Calculated properties

At the r2SCAN+rVV10 level, a surface W atom (bonded to 10 W, and to Ti and I of the adsorbate; level with the adsorbate-free surface's top heavy atom; one of 4 alike) beside reacted TiI4 (split into I3Ti (on W) and I (on W)) on uncovered (110) face of tungsten (surface concentration Γ = 0.88 nm⁻²) (remark: other products may be lower) shows a shortest bond length W-W of 2.69 Å, a longest bond length W-W of 3.21 Å, a bond length W-Ti (to the adsorbate) of 2.64 Å and a bond length W-I (to the adsorbate) of 2.88 Å.